Computed values

nickel hydride, thin film exposing the (001) face, about 9 Å thick
functional: PBE
remark: doubtful
average DOS within approximately ±0.2 eV of the Fermi level: 0.540 states/eV per atom

YRh₂Ge₂ (I4/mmm, tetragonal)
functional: r2SCAN
average DOS within approximately ±0.2 eV of the Fermi level: 0.457 states/eV per atom

RhPd2 (P-3m1)
functional: LDA
average DOS within approximately ±0.2 eV of the Fermi level: 2.017 states/eV per atom
Fermi velocity averaged over the Fermi surface: 2.832 10⁵ m/s

Fe₂CoNi (P4/mmm, tetragonal)
functional: PBEsol
average DOS within approximately ±0.2 eV of the Fermi level: 1.163 states/eV per atom
Fermi velocity averaged over the Fermi surface: 2.370 10⁵ m/s
spin polarization ratio near the Fermi energy: -75.26 %
largest on-site spin moment: 2.721 Bohr magnetons

molybdenum (Im-3m, cubic), (110) surface plane, 15.4 Å film
functional: LDA
average DOS within approximately ±0.2 eV of the Fermi level: 0.779 states/eV per atom

Co₂ZrSi₂ (I4/mmm, tetragonal), (100) surface plane, 7.4 Å film
functional: PBEsol
average DOS within approximately ±0.2 eV of the Fermi level: 1.024 states/eV per atom

TaTi (Pm-3m, cubic), (110) surface plane, 6.9 Å film
functional: rev-vdW-DF2
average DOS within approximately ±0.2 eV of the Fermi level: 1.647 states/eV per atom

tetragonal hafnium dihydride, (100) surface plane, 5.2 Å film
functional: PBEsol
average DOS within approximately ±0.2 eV of the Fermi level: 0.313 states/eV per atom

ZrGeSb (P4/nmm, tetragonal), (100) surface plane, 3.8 Å film
functional: PBEsol
remark: doubtful
average DOS within approximately ±0.2 eV of the Fermi level: 0.747 states/eV per atom

hafnium ditelluride (P-3m1, trigonal), ultrathin sheet, 3 layers
functional: LDA
average DOS within approximately ±0.2 eV of the Fermi level: 0.295 states/eV per atom

alpha-diplatinum silicide
functional: PBE
average DOS within approximately ±0.2 eV of the Fermi level: 0.255 states/eV per atom
Fermi velocity averaged over the Fermi surface: 10.44 10⁵ m/s

ordered Hf₀.₅Zr₀.₅N (C2/m, monoclinic)
functional: vdW-DF-cx
average DOS within approximately ±0.2 eV of the Fermi level: 0.262 states/eV per atom

dicalcium cuprate (Immm, orthorhombic)
functional: revPBE
average DOS within approximately ±0.2 eV of the Fermi level: 0.116 states/eV per atom

bcc tungsten, (111) surface plane, 6.4 Å film
functional: PBE
average DOS within approximately ±0.2 eV of the Fermi level: 0.926 states/eV per atom

TlIn (R-3m, rhombohedral), (11-20) surface plane, 7.0 Å film
functional: LDA (VWN)
average DOS within approximately ±0.2 eV of the Fermi level: 0.514 states/eV per atom

TiSSe (P3m1)
functional: LDA
average DOS within approximately ±0.2 eV of the Fermi level: 0.280 states/eV per atom

hcp copper, (0001) surface plane, 4.1 Å film
functional: PBE
average DOS within approximately ±0.2 eV of the Fermi level: 0.349 states/eV per atom

3R-NbSe2 (R3m), sheet, 4 layers
functional: LDA
average DOS within approximately ±0.2 eV of the Fermi level: 0.868 states/eV per atom

ZrTaSnS₆ (Cm, monoclinic)
functional: PBE+D3(BJ)
average DOS within approximately ±0.2 eV of the Fermi level: 0.244 states/eV per atom

strontium diazenide (I4/mmm, tetragonal), (001) surface plane, 12.6 Å film
functional: LDA
average DOS within approximately ±0.2 eV of the Fermi level: 0.494 states/eV per atom

WC-type tantalum carbide, (11-20) surface plane, 6.0 Å film
functional: LDA
average DOS within approximately ±0.2 eV of the Fermi level: 0.495 states/eV per atom

TaNbN2 (P-6m2), (11-20) surface, 5.9 Å film
functional: PBE
average DOS within approximately ±0.2 eV of the Fermi level: 0.623 states/eV per atom

Pd2GeSi (Pmn21), (100) surface, 5.2 Å film
functional: PBE
average DOS within approximately ±0.2 eV of the Fermi level: 0.375 states/eV per atom

GaSn (P6₃/mmc, hexagonal), (10-10) surface plane, 7.6 Å film
functional: PBE
average DOS within approximately ±0.2 eV of the Fermi level: 0.549 states/eV per atom

CuSn₄ (Ccce, orthorhombic), (110) surface plane, 11.3 Å film
functional: PBEsol
average DOS within approximately ±0.2 eV of the Fermi level: 0.457 states/eV per atom

TiTaAl₄ (Amm2, orthorhombic)
functional: PBE
average DOS within approximately ±0.2 eV of the Fermi level: 0.427 states/eV per atom

ordered CuS₀.₅Te₀.₅ (P4mm, tetragonal), ultrathin sheet, 1 layer
functional: LDA
remark: doubtful
average DOS within approximately ±0.2 eV of the Fermi level: 0.432 states/eV per atom

PdCuSn₂ (Pnnm, orthorhombic), (010) surface plane, 10.6 Å film
functional: PBE
remark: doubtful
average DOS within approximately ±0.2 eV of the Fermi level: 0.536 states/eV per atom

Sc₃Al (P6₃/mmc, hexagonal), (0001) surface plane, 5.0 Å film
functional: PBEsol
average DOS within approximately ±0.2 eV of the Fermi level: 1.737 states/eV per atom

FePtNi2 (Imma), (110) surface, 8.5 Å film
functional: BLYP
average DOS within approximately ±0.2 eV of the Fermi level: 0.823 states/eV per atom
spin polarization ratio near the Fermi energy: -62.21 %
largest on-site spin moment: 3.075 Bohr magnetons

TiTaSi₄ (F222, orthorhombic), (110) surface plane, 8.3 Å film
functional: r2SCAN
average DOS within approximately ±0.2 eV of the Fermi level: 0.501 states/eV per atom

HfNb₂CN₂ (Imm2, orthorhombic), (010) surface plane, 6.6 Å film
functional: PBEsol
average DOS within approximately ±0.2 eV of the Fermi level: 0.273 states/eV per atom